compound  space group  case  functional  result
rock-salt tin monotelluride  -  Na$_{Sn}$, 1 in every 16 substituted  r2SCAN  a-axis lattice constant 6.350 Å; doped-site bond distance d$_{avg}$, averaged over the 6 nearest neighbours 3.197 Å; atomic volume change ΔΩ/Ω$_{0}$ -0.960 %
orthorhombic Hg$_{3}$CdS$_{2}$Te$_{2}$  Amm2  -  r2SCAN  a-axis lattice constant 4.430 Å; lattice parameter b 8.852 Å; c lattice constant 12.43 Å